Calculations on IMgS2Sc (I-4m2) with PET-MAD-S 1.6 (machine-learned potential) (remark: without LO-TO splitting) yield a highest optical phonon frequency at Γ of 360 1/cm.